First-principles data

SrTiO3–LaScO3 perovskite superlattice with (110) orientation, 1:1 cation layers per repeat, no external stress by DFT (LDA) (remark: not checked against measurements) → energy relative to 0.5 perovskite SrTiO3 + 0.5 perovskite LaScO3 35.6 meV per formula unit